Simulation summary

Task: estimate the r²SCANh result for Ti7ZrCd8O24 [R3].
Answer: high-frequency dielectric constant ε∞ 5.11, lowest zone-center optical phonon frequency 75 1/cm and highest Γ-point phonon frequency including LO–TO splitting 804 1/cm

Task: estimate the DFT-r2SCAN result for Al20Li4O31 [P1].
Answer: theoretical smallest direct gap 4.38 eV

Q: What does B3LYP give for AlLi2BTe4 [Pc] (remark: without LO-TO splitting)?
A: The ω_max(Γ) is 505 1/cm.

Q: What does DFT-r2SCAN give for MnSr8Ge [R3m] (wavelength: 555, thickness: 10)?
A: The red–green coordinate a* is 0.00, the CIELAB b* is 9, the CIELAB chroma C*ab is 9, the total solar absorptance of a smooth, flat surface is 46 %, the daylight transmittance at a film thickness of 10 nm is 55 % and the hyperbolic window width ΔE is 0.00 eV.